Simulation summary

Calculations on Bi5S8 (F-43m) with BEEF-vdW yield an electronic density of states near the Fermi level (within about 0.4 eV) of 0.335 states/eV per atom.
With HSE12s, we obtain for cubic V2W (Fd-3m) an electronic density of states near the Fermi level (within about 0.4 eV) of 0.441 states/eV per atom.
With HSE06, we obtain for a neutral O interstitial in HfTi2In (P4/mmm) (32-atom cell) an electronic density of states near the Fermi level (within about 0.4 eV) of 0.734 states/eV per atom.
Calculations on Nb2Zn3Ga (R-3m) with rev-vdW-DF2 yield an electronic density of states near the Fermi level (within about 0.4 eV) of 0.446 states/eV per atom.
Calculations on hexagonal Co3Nb4 (P6/mmm) with SOGGA yield an electronic density of states near the Fermi level (within about 0.4 eV) of 1.072 states/eV per atom.
With vdW-DF-cx, we obtain for TiV2Cr (P4/mmm) an electronic density of states near the Fermi level (within about 0.4 eV) of 1.431 states/eV per atom.
With HSE06, we obtain for a neutral Ni-on-As antisite in Zr2NiAsP (P63/mmc) (30-atom cell) an electronic density of states near the Fermi level (within about 0.4 eV) of 0.330 states/eV per atom.
With BEEF-vdW, we obtain for the monoclinic SrZn3 (100) surface (C2/m) (film thickness 10.6 Å) an electronic density of states near the Fermi level (within about 0.4 eV) of 0.536 states/eV per atom.
With PBEsol, we obtain for a neutral Hf vacancy (site 1 of 2) in Hf2TiNbN4 (I-4m2) (32-atom cell) an electronic density of states near the Fermi level (within about 0.4 eV) of 0.377 states/eV per atom.
With HISS, we obtain for Li_Ag in orthorhombic AgAuRhY (Pmmm) (substitution level 1/8) (remark: doubtful) an electronic density of states near the Fermi level (within about 0.4 eV) of 0.180 states/eV per atom.
Calculations on tetragonal RhTa4Zr4 (I4/mmm) with r2SCAN yield an electronic density of states near the Fermi level (within about 0.4 eV) of 1.216 states/eV per atom and an enthalpy of mixing ΔH_mix from the I4/mmm end members Zr8Rh and Ta8Rh of 189.3 meV atom⁻¹.
Calculations on Al substituting for Ga in Sr2RuGa (R3m) (25% Al) with HSE06 yield an electronic density of states near the Fermi level (within about 0.4 eV) of 0.561 states/eV per atom.
With LDA, we obtain for B substituting for N (next to 1 Mo and 5 Sc) in Sc3MoN4 (P2/c) (1 in 16) an electronic density of states near the Fermi level (within about 0.4 eV) of 0.223 states/eV per atom.
With r2SCAN, we obtain for Cd_In in tetragonal AgInTiZn (P4mm) (substitution level 1/8) an electronic density of states near the Fermi level (within about 0.4 eV) of 0.562 states/eV per atom.
Calculations on V_Sn[0] in cubic InSnSr2 (Fm-3m) (periodic cell with 32 atoms) with HSE12s yield an electronic density of states near the Fermi level (within about 0.4 eV) of 0.546 states/eV per atom.
With AM05, we obtain for a neutral Co vacancy (site 1 of 4) in WCo4NiSi9 (R3m) (45-atom cell) an electronic density of states near the Fermi level (within about 0.4 eV) of 0.336 states/eV per atom.